First-principles data

1. HIO₄Zn [Cc, monoclinic]: r²SCAN+rVV10 mean Bader charge on zinc atoms 1.39 e, mean Bader charge on hydrogen atoms 0.60 e, mean Bader charge on iodine atoms 2.68 e, mean Bader charge on oxygen atoms -1.17 e